Calculated properties

DFT-r2SCAN run on monoclinic Cd2Ge2BiAs3 [#5] finished: volume per atom = 27.4 A^3/atom
r2SCAN+D3(BJ) run on orthorhombic Cs2Ag2Si3C [#25] (remark: doubtful) finished: harmonic mean of the directional hole effective masses = 1.361 m_e
PET-OMAD-S (machine-learned potential) run on Y6P3TeS2 [C2/m] finished: volume per atom = 22.5 A^3/atom
MACE-MPA-0 (machine-learned potential) run on cubic MnRhCoSi [#216] finished: formation energy from the elements = -0.48 eV/atom